Simulation summary

Compound; Symmetry; Case; Functional; Density of states within about 0.4 eV of the Fermi level [states/eV per atom]
hafnium molybdenum nitride (HfMoN2); P-6m2; -; GGA-PBEsol; 0.541
bcc Li; -; -; GGA-PBE; 0.486
iridium platinum palladium silicide (IrPtPd2Si4); Pm; -; r²SCAN; 0.216
AgSbSe2; P4/mmm; -; GGA-PBEsol; 0.360
intermetallic Th2Zn; I4/mcm; Cd-for-Zn substitution, 12.5% Cd; r²SCAN; 1.037
barium strontium ruthenium oxide (BaSrRuO4); I4mm; -; DFT-LDA; 0.486
HfZr2N3; P-3m1; Nb substituting for Zr (site 2 of 3), 25% Nb; BLYP; 0.337
tantalum molybdenum nitride (TaMoN2); P3m1; C-for-N substitution (site 4 of 4), 25% C; r²SCAN; 0.327